Calculated properties

Formula	Symmetry	System	Functional	Remark	Result	measured
Hf3SSe5	P3m1, #156	neutral sulfur vacancy (V_S), cell size N_atoms = 36	r²SCAN+D3(BJ)	doubtful: the moment doesn't fit the electron count, so bands are partly filled on this k-mesh	net spin moment of the cell 1.75 μB; largest spin moment on one atom 0.250 μB	-
Al4Te2SeS	-	substitutional arsenic on the sulfur site (As_S) in a sheet, substituted fraction x = 1/4	PBE+rVV10L	doubtful	electron affinity 4.96 eV	-
Ba5Si3	P4/ncc, #130	substitutional arsenic on the silicon site (As_Si) (next to 1 Si), substituted fraction x = 1/12	r²SCAN	-	lattice constant a 8.523 Å; lattice constant c 16.51 Å; mean distance from the doped site to its nearest neighbour 2.513 Å; change in volume per atom -0.208 %	-
HfZr3S2Se6	Pm, #6	neutral selenium vacancy (V_Se) (site 2 of 6), cell size N_atoms = 24	PBEsol	doubtful: the moment doesn't fit the electron count, so bands are partly filled on this k-mesh	net spin moment of the cell 1.451 μB; largest spin moment on one atom 0.384 μB	-
Mo4SeS3Te4	-	atomically thin sheet	PET-MAD-S 1.6 (machine-learned potential)	-	energy of formation -0.55 eV/atom	-
GST124	-	substitutional bismuth on the antimony site (Bi_Sb) (site 1 of 2) in a sheet, substituted fraction x = 1/8	HSE06@PBE	-	computed widest gap near the Fermi level 0.643 eV; computed gap between filled and empty levels 0.643 eV	-
alpha-KHF2	I4/mcm	(100) surface, 8.2 Å film	LDA	-	electron affinity 1.61 eV	-
Pb2SeTe(11-20) slab	R-3m, #166	6.8 Å thick film	LDA	-	work function 4.48 eV	-
K4Cl3Br	R-3m, #166	substitutional strontium on the potassium site (Sr_K) (next to 6 Cl), +1% biaxial strain in the (0001) plane (cubic {111}), 1 in 16 substituted	PBE	-	computed widest gap near the Fermi level 4.382 eV; computed gap between filled and empty levels 0.000 eV	-
rutile SnO2	P42/mnm	(001) surface, 8.0 Å film	r²SCAN	doubtful: it includes the strain energy of another functional's geometry	surface energy 2.31 J/m2	-
YbTlSSe	R3m, #160	neutral sulfur-on-selenium antisite defect (S_Se), 28 atoms per supercell, pure elements as reference	MACE-MPA-0 (machine-learned potential)	doubtful: it relaxed to a cell whose proportions differ from the given one's by over 8%	defect formation energy -0.14 eV	-
rock-salt lead telluride(001) slab	Fm-3m, #225	16.1 Å thick film	PW91	-	computed smallest direct gap 0.861 eV	bulk PbTe (rocksalt, Fm-3m): smallest direct gap = 0.32 eV (300 K)
Hf2N2O	I4/mmm, #139	neutral hafnium vacancy (V_Hf), cell size N_atoms = 25	r²SCAN	doubtful	largest spin moment on one atom 0.491 μB	-
K2TaNbO6	Fm-3m, #225	neutral tantalum-on-niobium antisite defect (Ta_Nb), cell size N_atoms = 40	HSE06@PBE	-	computed widest gap near the Fermi level 3.690 eV; computed gap between filled and empty levels 3.690 eV	undoped KTa0.5Nb0.5O3 (alloy): band gap = 3.6 eV
NaAgF2	Pm, #6	-	PBE	doubtful: it includes the strain energy of another functional's geometry	energy of formation -1.80 eV/atom	-
Na3Sc3Ag6As4P2	P321, #150	neutral arsenic vacancy (V_As) (next to 6 Ag and 3 Na), cell size N_atoms = 36	PBE	-	computed gap between filled and empty levels 0.000 eV; computed widest gap near the Fermi level 0.397 eV	-
Si4GeC3	P-43m, #215	substitutional boron on the germanium site (B_Ge), substituted fraction x = 1/4	PBE	doubtful	density of states within about 0.4 eV of the Fermi level 0.175 states/eV per atom	-
iron(II) oxide	P42/mmc, #131	-	PBE	not the ground state	energy of formation -0.90 eV/atom	FeO (wustite, Fm-3m): formation enthalpy = -63.7 kcal/mol, or -1.38 eV/atom (298 K)
manganese distannide	I4/mcm, #140	-	r²SCAN	-	density of states within about 0.2 eV of the Fermi level 0.456 states/eV per atom; spin polarisation near the Fermi level -14.22 %; largest spin moment on one atom 2.884 μB	ordered moment = 2.3 μB (tetragonal, for Mn, neutron diffraction)
zinc-blende aluminum phosphide(110) slab	F-43m, #216	3.9 Å thick film	PBE	doubtful: it includes the strain energy of another functional's geometry	surface energy 0.71 J/m2	-
kyanite (Al2SiO5)	P-1	neutral Al-on-Si antisite (site 1 of 2), 32-atom cell	PBEsol	-	net spin moment of the cell 0.986 μB; largest spin moment on one atom 0.181 μB	-
indium antimonide-I	-	substitutional tin on the indium site (Sn_In), substituted fraction x = 1/16	r²SCAN	-	lattice constant a 6.581 Å; mean distance from the doped site to its 4 nearest neighbours 2.870 Å; change in volume per atom 1.052 %	-
Sc2InN3	P-3m1, #164	substitutional carbon on the nitrogen site (C_N) (next to 3 In and 3 Sc), substituted fraction x = 1/12	MACE-MPA-0 (machine-learned potential)	-	substitution energy 2.60 eV	-
3R-molybdenum disulfide	-	atomically thin sheet, 4L	PET-OMAD-S+D3(BJ) (machine-learned potential)	-	cleavage energy 0.93 J/m2	-